Calculated properties

NaLi2H3I2ClBr3 (space group P1); WC; computed bandgap: 3.97 eV
cubic NbRh<sub>2</sub>Al (space group Fm-3m); r2SCAN+rVV10; computed bandgap: 0.00 eV
monoclinic BaSrMgB<sub>2</sub>S<sub>6</sub> (space group Cm), under biaxial strain of -1% in the (100) plane; r2SCAN+D3(BJ)-ATM; computed bandgap: 1.99 eV
CuPt-ordered Ga<sub>0.5</sub>Al<sub>0.5</sub>As (space group R3m), under biaxial strain of +1.5% in the (0001) plane; HSE06 hybrid DFT; computed bandgap: 1.40 eV
cubic Li<sub>2</sub>MgGa (space group Fm-3m); HSE12s; computed bandgap: 0.00 eV
ScCoFeGe2 (space group I-4m2), -2.25% biaxial strain in the (001) plane, other dimensions held; r2SCAN meta-GGA; computed bandgap: 0.00 eV
Ga2ScAsS3 (space group Cm); GW (G0W0@r2SCAN); computed bandgap: 2.22 eV
Sr2C3 (space group Pnnm); HSE06 hybrid DFT; computed bandgap: 2.07 eV